DFT results

Q: What does HSE06 on r2SCAN geometries give for a Zn atom (bonded to 3 O; to 4 O without the defect; 3.19 Å from the defect) at interstitial H (charge -1; as a hydroxyl; nearest metals Ga at 2.3 Å, In at 2.8 Å, In at 2.8 Å, In at 2.9 Å and Ga at 2.9 Å) in a-InGaZnO (In:Ga:Zn = 2:3:1) (remark: such values missed their lab check; a learned potential made the glass; metals trap two of the electrons, and in HSE06 such forms are almost never as stable as charge +1; includes a lasting rearrangement of the glass)?
A: The nuclear quadrupole coupling constant C_Q of ⁶⁷Zn is 8.2 MHz.

Q: What does r2SCAN give for a Zn atom (bonded to 4 O; 3.48 Å from the defect) at an O vacancy (charge +2; the missing O was bonded to 1 In and 3 Zn; nearest metals Zn at 2.1 Å, Zn at 2.1 Å, In at 2.5 Å, Zn at 2.8 Å and In at 3.3 Å) in a-InZnO (In:Zn = 1:3) (remark: such values missed their lab check; a learned potential made the glass; the sign means little, as η is near 1)?
A: The nuclear quadrupole coupling constant C_Q of ⁶⁷Zn is -17.0 MHz and the quadrupole asymmetry parameter η is 0.99.

Task: estimate the HSE06 on r2SCAN geometries result for a Zn atom (bonded to 5 O; to 4 O without the defect; 3.76 Å from the defect) at an O vacancy holding one H (charge -1; as H on metal; the missing O was bonded to 2 In and 2 Zn; nearest metals Zn at 1.8 Å, Zn at 1.9 Å, In at 2.1 Å, In at 2.6 Å and Zn at 3.7 Å) in a-InGaZnO (In:Ga:Zn = 3:1:1) (remark: such values missed their lab check; a learned potential made the glass; it may ionize in a larger cell; metals trap two of the electrons, and in HSE06 such forms are almost never as stable as charge +1; the sign means little, as η is near 1).
Answer: nuclear quadrupole coupling constant C_Q of ⁶⁷Zn -17.9 MHz

Q: What does r2SCAN give for a Zn atom (bonded to 4 O; 2.88 Å from the defect) at an O vacancy (charge +2; the missing O was bonded to 2 In and 2 Zn; nearest metals Zn at 1.7 Å, In at 2.2 Å, In at 2.3 Å, Zn at 2.9 Å and Zn at 3.2 Å) in a-InZnO (In:Zn = 1:2) (remark: such values missed their lab check; a learned potential made the glass)?
A: The nuclear quadrupole coupling constant C_Q of ⁶⁷Zn is 25.2 MHz and the quadrupole asymmetry parameter η is 0.88.

Q: What does HSE06 on r2SCAN geometries give for a Zn atom (bonded to 4 O at 1.95 to 2.14 Å) in a-InGaZnO (In:Ga:Zn = 4:1:1) (defect-free, quenched sample 6) (remark: such values missed their lab check; a learned potential made the glass)?
A: The nuclear quadrupole coupling constant C_Q of ⁶⁷Zn is 21.6 MHz.

Q: What does LAK on r2SCAN geometries give for a Zn atom (bonded to 4 O; 2.45 Å from the defect) at interstitial H (charge -1; as a hydroxyl; nearest metals In at 2.4 Å, Zn at 2.4 Å, In at 2.5 Å, Ga at 2.6 Å and In at 3.1 Å) in a-InGaZnO (In:Ga:Zn = 3:2:1) (remark: such values missed their lab check; a learned potential made the glass; metals trap two of the electrons, and in HSE06 such forms are almost never as stable as charge +1)?
A: The nuclear quadrupole coupling constant C_Q of ⁶⁷Zn is -23.0 MHz.

Task: estimate the HSE06 on r2SCAN geometries result for a Zn atom (bonded to 4 O; 3.21 Å from the defect) at an O vacancy holding one H (charge -1; as H on metal; the missing O was bonded to 1 In, 1 Ga and 1 Zn; nearest metals Ga at 1.7 Å, In at 2.2 Å, Zn at 2.4 Å, Zn at 3.1 Å and Zn at 3.2 Å) in a-InGaZnO (In:Ga:Zn = 1:1:2) (remark: such values missed their lab check; a learned potential made the glass; it may ionize in a larger cell; metals trap two of the electrons, and in HSE06 such forms are almost never as stable as charge +1).
Answer: nuclear quadrupole coupling constant C_Q of ⁶⁷Zn -20.4 MHz

Task: estimate the r2SCAN result for a Zn atom (bonded to 4 O; 3.90 Å from the defect) at interstitial H (charge -1; as H on metal; nearest metals Zn at 1.7 Å, Zn at 1.7 Å, Zn at 2.6 Å, In at 2.6 Å and In at 3.3 Å) in a-InZnO (In:Zn = 1:5) (remark: such values missed their lab check; a learned potential made the glass; usually not the lowest form at this charge).
Answer: nuclear quadrupole coupling constant C_Q of ⁶⁷Zn 20.8 MHz and quadrupole asymmetry parameter η 0.65